First-principles data

formula  space group  case  theory  result  experimental value
Ba3GaN  Imma  no spin  rev-vdW-DF2  density 5.11 g/cm³; states at Fermi level 1.274 per eV per atom  -
CuCrF6  R-3  -  r²SCAN+U  density 4.31 g/cm³; energy above competing phases -18 meV/atom  -
ordered Hf0.5Zr0.5Fe2  #216  -  r2SCAN meta-GGA  density 9.29 g/cm³; energy above competing phases 3 meV/atom; cohesive energy 5.34 eV/atom; states at Fermi level 0.55 per eV per atom  -
rock-salt yttrium monotelluride  -  -  r²SCAN+rVV10  density 6.20 g/cm³; energy above competing phases 35 meV/atom; cohesive energy 4.95 eV/atom; states at Fermi level 0.56 per eV per atom  -
Ba2LaMn2O7  #139  -  r2SCAN meta-GGA  density 6.55 g/cm³; energy above competing phases -2 meV/atom; cohesive energy 5.71 eV/atom; states at Fermi level 0.05 per eV per atom  -
312 MAX phase C2SnTi3  -  -  r2SCAN meta-GGA  density 5.97 g/cm³; energy above competing phases -16 meV/atom; cohesive energy 6.30 eV/atom; states at Fermi level 0.33 per eV per atom  density = 5.95 g/cm³ (theoretical density from lattice parameters)
3R-LiTiS2  R-3m  -  r²SCAN+rVV10  density 3.08 g/cm³; energy above competing phases 9 meV/atom; cohesive energy 4.82 eV/atom; states at Fermi level 0.30 per eV per atom  -
ordered MgSnAs1.5P0.5  #5  -  r2SCAN meta-GGA  density 4.18 g/cm³; energy above competing phases 2 meV/atom; cohesive energy 3.14 eV/atom  -
BCo2DyFe2  #35  -  r2SCAN meta-GGA  density 8.74 g/cm³; energy above competing phases 82 meV/atom; states at Fermi level 0.39 per eV per atom  -
Te4Y3  #55  -  r2SCAN meta-GGA  density 5.39 g/cm³; energy above competing phases 18 meV/atom; cohesive energy 4.73 eV/atom; states at Fermi level 0.26 per eV per atom  -
Bi2CdSn  #122  -  r²SCAN+rVV10  density 7.18 g/cm³; energy above competing phases 82 meV/atom; cohesive energy 2.39 eV/atom; states at Fermi level 0.04 per eV per atom  -
CdCu2Se3SiTe  #8  -  r2SCAN meta-GGA  density 5.53 g/cm³; energy above competing phases 21 meV/atom; cohesive energy 3.32 eV/atom  -